{"formula": "N_O near the a-HfO2/a-In3GaZn2O8 interface", "case": "6.4 Å from interface 1 on the amorphous In3GaZn2O8 side", "xc": "HSE06", "remark": "one site in one model; a metastable level; the glass itself may hold the carrier; includes a wider rearrangement of the stack; its depth differs with its charge; this method missed its lab check", "transition level above valence band of amorphous In3GaZn2O8 (+4/+3) [eV]": 1.54}